DFT results

Q: What does PET-MAD-S 1.6 (machine-learned potential) give for LiInTe2 (space group P3m1) (biaxially strained by +2.25% in the (0001) plane)?
A: The E(ε) − E(0) is 6.042 meV per atom and the mean in-plane normal stress in the tension-positive convention is 1.278 GPa.

Q: What does PET-MAD-S 1.6+D3(BJ) (machine-learned potential) give for Ba2PbSnF8 (space group P4mm)?
A: The cell volume per atom is 17.2 Å^3/atom.